Q: What does DFT (r2SCAN) give for MnPd$_2$ (space group Pnma)?
A: The magnetization M is 0.0 μB per atom.

Task: estimate the optB88-vdW result for W$_2$Co$_3$Ag (space group R-3m) (lattice fixed to that of Ti$_2$Co$_3$Ag).
Answer: magnetization M 0.8 μB per atom